{"formula": "Zr2TiRh3", "sg": "Immm", "xc": "PBEsol", "DOS near EF (about ±0.2 eV) [states/eV per atom]": 0.484, "arithmetic mean of the Voigt and Reuss shear moduli [GPa]": 64.05, "E_VRH [GPa]": 172.4, "Poisson's ratio (Voigt–Reuss–Hill average)": 0.346, "longitudinal wave speed cL in a polycrystal [km/s]": 5.497, "aggregate shear-wave velocity VS [km/s]": 2.670}
{"formula": "CsMgInAs2", "sg": "C2/m", "xc": "MS0", "effective mass of electrons [m_e]": 0.17}